Computed values

Q: What does RPBE on r2SCAN+rVV10 geometries give for a shorted capacitor of tetragonal (P42/nmc) Hf0.5Zr0.5O2 (100) between Pt(110) electrodes (8 cation planes thick, ordered alloy, clamped to the polar phase's lattice, pseudocubic indices, fourfold axis in the plane along the polar phase's long axis, fcc Pt strained to fit the film, abrupt single-domain model) (remark: the same calculation in HSE06 missed its lab check; the electrode is strained by up to 5.7%; an electrode reconstructed)?
A: The electron barrier (mean of both interfaces) is 1.96 eV and the hole barrier (mean of both interfaces) is 2.31 eV.

Q: What does PBEsol on r2SCAN+rVV10 geometries give for an MFM capacitor at V = 0 (film: Pca21 HfO2 (001), both electrodes: Mo (110)) (8 cation planes thick, bcc Mo strained to fit the film, abrupt single-domain model, polarization counted from cubic fluorite, with 1/2 O removed and 1/2 N added for each outermost cation at its top interface, polarized away from the top interface) (remark: the same calculation in HSE06 missed its lab check)?
A: The electron barrier (interface that the polarization points away from) is 1.81 eV, the electron barrier (interface that the polarization points toward) is 2.06 eV, the hole barrier (interface that the polarization points away from) is 2.59 eV and the hole barrier (interface that the polarization points toward) is 2.33 eV.

Task: estimate the PBEsol on r2SCAN+rVV10 geometries result for a short-circuited capacitor of tetragonal P4mm KNbO3(001) with Rh-terminated RhAl(001) electrodes (16 cation planes thick, ending in NbO2 below and KO above, CsCl-type RhAl strained to fit the film, abrupt single-domain model, polarized toward the top interface) (remark: the same calculation in HSE06 missed its lab check; the electrode is strained by up to 5.6%; sensitive to the k-mesh; carriers spilled into the film in r2SCAN+rVV10, so barriers and fields reflect a pinned band edge, not the interface).
Answer: electron barrier (interface that the polarization points away from) -0.10 eV, electron barrier (interface that the polarization points toward) -0.26 eV, hole barrier (interface that the polarization points away from) 1.65 eV and hole barrier (interface that the polarization points toward) 1.81 eV

Task: estimate the PBEsol with a finer k-mesh on r2SCAN+rVV10 geometries result for a parallel-plate capacitor of wurtzite-type AlN(0001) with both Ag(001) plates grounded (8 cation planes thick, fcc Ag strained to fit the film, abrupt single-domain model) (remark: the same calculation in HSE06 missed its lab check; the electrode is strained by up to 7.0%; an electrode reconstructed).
Answer: electron barrier (interface that the polarization points away from) 3.49 eV, electron barrier (interface that the polarization points toward) 2.09 eV, hole barrier (interface that the polarization points away from) 0.68 eV and hole barrier (interface that the polarization points toward) 2.09 eV

Q: What does LDA on r2SCAN+rVV10 geometries give for the Ni(001)/Pca2_1-Hf0.5Zr0.5O2(001)/Ni(001) junction in short circuit (10 cation planes thick, ordered alloy, fcc Ni strained to fit the film, abrupt single-domain model, polarization counted from cubic fluorite) (remark: the same calculation in HSE06 missed its lab check)?
A: The electron barrier (interface that the polarization points away from) is 1.69 eV, the electron barrier (interface that the polarization points toward) is 2.14 eV, the hole barrier (interface that the polarization points away from) is 2.29 eV and the hole barrier (interface that the polarization points toward) is 1.84 eV.

Task: estimate the PBEsol on r2SCAN+rVV10 geometries result for a tetragonal PbZr0.5Ti0.5O3(001) thin film (space group P4mm) with platinum (001) top and bottom electrodes shorted together (16 cation planes thick, ending in (Zr,Ti)O2 below and PbO above, ordered alloy, fcc Pt strained to fit the film, abrupt single-domain model, polarized toward the top interface) (remark: the same calculation in HSE06 missed its lab check).
Answer: electron barrier (interface that the polarization points away from) 1.21 eV, electron barrier (interface that the polarization points toward) 1.01 eV, hole barrier (interface that the polarization points away from) 1.18 eV and hole barrier (interface that the polarization points toward) 1.39 eV

Q: What does PBEsol with a finer k-mesh on r2SCAN+rVV10 geometries give for an MFM capacitor at V = 0 (film: Pca21 Hf0.5Zr0.5O2 (001), both electrodes: Mo (110)) (8 cation planes thick, ordered alloy, bcc Mo strained to fit the film, abrupt single-domain model, polarization counted from cubic fluorite, with Mg in place of all the outermost cations and 1 O removed for each outermost cation at its top interface, polarized toward the top interface) (remark: the same calculation in HSE06 missed its lab check; the film became distorted at an interface)?
A: The electron barrier (interface that the polarization points away from) is 1.46 eV, the electron barrier (interface that the polarization points toward) is 2.05 eV, the hole barrier (interface that the polarization points away from) is 2.58 eV and the hole barrier (interface that the polarization points toward) is 1.99 eV.

Q: What does HSE06 band edges on the r2SCAN+rVV10 line-up give for a shorted capacitor of polar (Pca21) Hf0.5Zr0.5O2 (001) on Ti-ended TiN(111) and under Ir(111) (8 cation planes thick, ordered alloy, rock-salt TiN and fcc Ir strained to fit the film, abrupt single-domain model, polarization counted from cubic fluorite, polarized away from the top interface) (remark: this method missed its lab check; the top electrode is strained by up to 6.9%; the film became distorted at an interface)?
A: The electron barrier (interface that the polarization points away from) is 2.53 eV, the electron barrier (interface that the polarization points toward) is 0.90 eV, the hole barrier (interface that the polarization points away from) is 3.19 eV and the hole barrier (interface that the polarization points toward) is 4.81 eV.

Task: estimate the PBEsol on r2SCAN+rVV10 geometries result for a shorted capacitor of polar (Pca21) Hf0.5Zr0.5O2 (001) between O-ended RuO2(100) electrodes (8 cation planes thick, ordered alloy, rutile RuO2 strained to fit the film, abrupt single-domain model, polarization counted from cubic fluorite, with 1/2 O removed and 1/2 N added for each outermost cation at its top interface, polarized away from the top interface) (remark: the same calculation in HSE06 missed its lab check; an electrode reconstructed; sensitive to spin).
Answer: electron barrier (interface that the polarization points away from) 2.50 eV, electron barrier (interface that the polarization points toward) 1.61 eV, hole barrier (interface that the polarization points away from) 1.52 eV and hole barrier (interface that the polarization points toward) 2.41 eV

Task: estimate the RPBE on r2SCAN+rVV10 geometries result for an MFM capacitor at V = 0 (film: Pca21 HfO2 (111), both electrodes: Re (0001)) (6 cation planes thick, hcp Re strained to fit the film, abrupt single-domain model, polarization counted from cubic fluorite) (remark: the same calculation in HSE06 missed its lab check).
Answer: electron barrier (interface that the polarization points away from) 1.78 eV, electron barrier (interface that the polarization points toward) 1.96 eV, hole barrier (interface that the polarization points away from) 2.76 eV and hole barrier (interface that the polarization points toward) 2.58 eV

Q: What does PBEsol with a finer k-mesh on r2SCAN+rVV10 geometries give for a tetragonal PbTiO3(001) thin film (space group P4mm) with iridium (001) top and bottom electrodes shorted together (16 cation planes thick, ending in TiO2 below and PbO above, fcc Ir strained to fit the film, abrupt single-domain model, polarized toward the top interface) (remark: the same calculation in HSE06 missed its lab check)?
A: The electron barrier (interface that the polarization points away from) is 0.55 eV, the electron barrier (interface that the polarization points toward) is 0.82 eV, the hole barrier (interface that the polarization points away from) is 1.17 eV and the hole barrier (interface that the polarization points toward) is 0.89 eV.